First-principles data

According to GGA-PBEsol, Na2Be3S4 [P-6m2, no. 187] (under biaxial strain of +1.2% in the (0001) plane) has a theoretical VBM–CBM gap of 2.38 eV.
At the GGA-PBE level, ordered Hf0.5Zr0.5O2 [Cmmm, no. 65] shows a theoretical VBM–CBM gap of 3.66 eV.
At the HSE06@PBE level, ZnSnO2 [P4mm, no. 99] (at a pressure of 1 GPa) shows a theoretical VBM–CBM gap of 1.92 eV.
According to PBE+D3(BJ), V3WS4Se4 [P-6m2, no. 187] has a calculated density of 5.971 g/cm3, a ⟨dNN⟩ of 2.414 Å, an a-axis lattice constant of 3.212 Å, a cell parameter along the c axis of 24.30 Å and a mean W-site bond distance (CN = 6) of 2.420 Å.
At the MACE-MPA-0 (machine-learned potential) level, Ba2TiPbO6 [Amm2, no. 38] shows a lowest ω_opt(Γ) (< 0 if imaginary) of 67.65 cm^-1.
According to SevenNet-0 (machine-learned potential), HfCoSi [F-43m, no. 216] has a lowest ω_opt(Γ) (< 0 if imaginary) of 153.4 cm^-1.
At the PET-OMat-S (machine-learned potential) level, ordered Hf0.5Zr0.5Ta0.5Nb0.5O4 [Cmm2, no. 35] shows a bulk modulus B0 of 203 GPa.
At the GGA-PBE level, ordered BaZr0.5Ti0.5O3 [P4/mmm, no. 123] (initialized in orthorhombic Pmm2) shows an energy per atom referenced to the P4/mmm structure of 0.00 meV/atom.
According to GGA-PBE, Co2Pt3Al5 [Cmmm] has a net magnetic moment μ of 0.16 μ_B/atom.
At the PBE+D3(BJ) level, TiMoS4 [P-6m2, no. 187] (remark: doubtful) shows a density of states within about 0.2 eV of the Fermi energy of 0.195 states/eV per atom.
According to SevenNet-0 (machine-learned potential), Ba2HfPbO6 [P4/mmm, no. 123] has a mean atomic volume of 15.6 Å³/atom.
At the r2SCAN+rVV10 level, TaSi3C4 [P3m1] shows a density of states within about 0.4 eV of the Fermi energy of 0.133 states/eV per atom.
At the GGA-PBEsol level, ordered W0.5Mo0.5Al5 [P312, no. 149] shows a formation energy of -0.20 eV/atom.
According to GGA-PBEsol, CsHSO4 [P21/c, no. 14] ([100] axis strained uniaxially by -2.4%) has an electron band mass of 0.49 m0.
At the GGA-PBEsol level, InNiSb2 [P-4m2] shows a lowest ω_opt(Γ) (< 0 if imaginary) of 51.60 cm^-1.
According to GGA-PBE, Hf2Ti2CN3 [R3m, no. 160] (under biaxial strain of -1% in the (0001) plane) has an εzz (z normal to the (0001) plane) of 0.642 %.
At the PBE+D3(BJ) level, WMoO4 [Cm] shows an a-axis lattice constant of 10.09 Å, a lattice parameter b of 2.824 Å, a cell parameter along the c axis of 4.892 Å, a calculated density of 8.296 g/cm3, a ⟨dNN⟩ of 2.035 Å and a conventional unit cell angle β of 99.32 degrees.
According to GGA-PBEsol, Ti2S3O [Amm2, no. 38] (uniaxially strained by +1.6% along [010], zero transverse strain) has a density of states at the Fermi level of 0.073 states/eV per atom, a total energy per atom referenced to zero strain of 2.772 meV/atom and a uniaxial stress (+ tensile, − compressive) of 3.556 GPa.
According to LDA, Ba3SrTa2O9 [P-3m1] (-3% biaxial strain in the (0001) plane) has a theoretical direct band gap of 3.351 eV.
At the GGA-PBEsol level, Pd5AuSn2 [Amm2, no. 38] (at a pressure of 4 GPa) shows a distance from gold to the furthest atom in its first coordination sphere of 2.910 Å and a volume strain εV of -2.141 %.
At the MACE-MPA-0 (machine-learned potential) level, K2TiO3 [Immm, no. 71] shows a formation energy of -2.15 eV/atom. Experimentally, K2TiO3 (Cmcm) has a formation enthalpy of -1610 kJ/mol.
According to GGA-PBEsol, NiMn [P4/mmm] (on the lattice of NiPt) has a c-axis unscreened plasma energy of 6.366 eV, a ρ × λ (directional average) of 8.249 10⁻¹⁶ Ω m², a ρλ figure of merit for basal-plane transport of 9.862 10⁻¹⁶ Ω m² and a (ρλ)_c of 6.215 10⁻¹⁶ Ω m².
At the HSE06 level, Te [Cmmm, no. 65] shows a theoretical VBM–CBM gap of 0.00 eV. In the lab, Te (helical chains) shows a band gap of 0.33 eV.
At the GGA-PBE level, CdZn2S3 [P3m1, no. 156] shows a Debye temperature from elastic constants of 292.8 K.
According to MACE-MPA-0 (machine-learned potential), CoNiCu [P3m1, no. 156] ([11-20] axis strained uniaxially by -2.4%) has a total energy per atom referenced to zero strain of 4.917 meV/atom and a uniaxial stress (+ tensile, − compressive) of -6.104 GPa.
According to GGA-PBEsol, a sheet of PbBi2Se4 (+1% uniaxial strain in its plane, at right angles to a shortest lattice vector) has a conduction band minimum below the vacuum level of 5.15 eV.
According to PET-OMat-S (machine-learned potential), Na6GeTe [P-6m2, no. 187] has a lowest ω_opt(Γ) (< 0 if imaginary) of 31.37 cm^-1.
At the GGA-PBE level, AlBNP [P3m1, no. 156] (ε_biax = -3% in the (0001) plane, all other strains zero) shows a hole effective mass (harmonic mean over directions) of 0.393 m0, a total energy per atom referenced to zero strain of 31.29 meV/atom and a direction-averaged in-plane stress σip (positive for tension) of -15.12 GPa.
According to GGA-PBEsol, CrH2 [Fm-3m, no. 225] (remark: not the ground state) has a mean atomic volume of 5.5 Å³/atom.
According to r²SCAN, Zr4Al3 [P6/mmm, no. 191] (under biaxial strain of +1.2% in the (0001) plane) has an εzz (z normal to the (0001) plane) of -0.635 %.
According to r²SCAN, Ni6MnS8 [Fm-3m] (remark: doubtful) has a mean atomic volume of 14.1 Å³/atom.
At the WC level, In4PAs3 [Pmm2] (remark: doubtful: it includes the strain energy of another functional's geometry) shows a formation energy of -0.20 eV/atom.